* diamond-cubic Ge (space group Fd-3m), P on Ge's site next to a vacancy of Ge, at the measured lattice, charge 0, spin 1/2, about Cs symmetry, nucleus: Ge with 4 Ge at 2.44 to 2.47 Å, 4.18 Å from the atom with the most spin, mean of 2 alike: r2SCAN on HSE06 geometries (remark: probably depends on the cell's size; sensitive to the k-mesh; rough, as it's sensitive to the k-mesh; the isotropic part lacks core polarization) ⁷³Ge isotropic HF parameter a -7.61 MHz, ⁷³Ge dipolar hyperfine constant T (A∥ = a_iso + 2T) -2.43 MHz
* zinc blende SiGe, Cr_Si center, an ordered alloy, charge -1, spin 3/2, about C3v symmetry, nucleus: Ge with 3 Si at 2.37 to 2.40 Å and 1 Cr at 2.46 Å, 2.46 Å from the atom with the most spin, mean of 3 alike: DD-PBE0 on HSE06 geometries (remark: may be spin-contaminated; the isotropic part lacks core polarization) ⁷³Ge isotropic HF parameter a 22.6 MHz, ⁷³Ge dipolar hyperfine constant T (A∥ = a_iso + 2T) 1.90 MHz